First-principles data

## O8 Si1 Ti3 in C2/m
SevenNet-0 (machine-learned potential) results
formation energy from the elements: -2.92 eV per atom

## Al1 O6 Pb2 Sb1 in P4/mmm
MACE-MPA-0 (machine-learned potential) results
remark: without LO-TO splitting
top zone-centre optical mode: 706 cm-1

## Cd4 S1 Se1 Te2 in P3m1, ordering with P3m1 symmetry, 30% of pairs unlike
DFT-LDA results
calculated bandgap energy: 0.00 eV

## Mn1 Se2 in Pnma, with the lattice vectors of MnS2
DFT (PBE) results
magnetic moment: 0.00 μB per atom
expt.: Mn1 Se2 (P-3m1): saturation moment per atom 1.3 μB (monolayer, film, approximate, MBE-grown on GaSe-seeded GaAs)